Simulation summary

Task: estimate the DFT-HSE06 result for the (100) facet of In4PAs2Sb (I-42m) (15.4 Å film) (remark: doubtful: it includes the strain energy of another functional's geometry).
Answer: specific surface energy 0.96 J m⁻²

Task: estimate the DFT-PBEsol result for CaRhIrSn2 (P4/nmm).
Answer: enthalpy of formation -0.54 eV/atom